Simulation summary

According to r2SCAN, with independent particles, In2 Sc2 Se1 Te3 (R-3m) has an extinction coefficient k of the film at 365 nm of 2.53 and an optical constant n of the film at a wavelength of 365 nm of 3.47. At the r2SCAN+rVV10 with the gap of HSE06, with independent particles level, Pb3Se2S (P63/mmc) shows an extinction coefficient k of the film at 365 nm of 3.81 and an optical constant n of the film at a wavelength of 365 nm of 3.84.